Simulation summary

formula & symmetry & method & remark & electron effective mass [electron masses] \\
\hline
SnPb₄Se₂Te₃ & R3m & DFT-r2SCAN & doubtful & 0.15 \\
Ba4AsSbBr2 & P2/m & r2SCAN+D4 & doubtful & 0.44 \\
SrCaZr2O6 & Imm2 & DFT-r2SCAN & - & 0.74 \\
Ba₂Ag₂SeTeCl₂ & P4mm & DFT-r2SCAN & - & 0.29 \\
ScSb₂InO₆ & R3 & DFT-PBEsol & - & 0.70 \\
SrCa2O3 & Immm & DFT-r2SCAN & - & 0.41 \\
ordered Hf₀.₅Ti₁.₅RuPtSb₂ & C2 & DFT-r2SCAN & - & 0.73 \\
Cs2KRbSeS & I212121 & HISS & - & 0.36 \\
FrAg₃S₂ & P-3m1 & TM & doubtful: it relaxed to a cell whose proportions differ from the given one's by over 8% & 0.54 \\
MgPb3S4 & P3m1 & GLLB-SC & - & 0.59 \\
ordered La₂S₂Te₀.₅Se₀.₅ & C2/m & r2SCAN+D4+SOC & - & 0.73 \\
ordered Ba₂ZnSb₁.₅P₀.₅ & Cm & DFT-PBEsol & - & 0.49 \\